DFT results

Calculations on Cu2AgF8 (space group I222) with HSE06 yield a calculated energy gap of 2.21 eV.
With r²SCAN, we obtain for Y2TeO6 (space group P321) a calculated energy gap of 4.06 eV.
With HSE06, we obtain for ZnCaAs (space group C2/m) a calculated energy gap of 0.78 eV.
With HSE06, we obtain for C10H8I2N2O2Pb (space group C2/c) a calculated energy gap of 3.09 eV.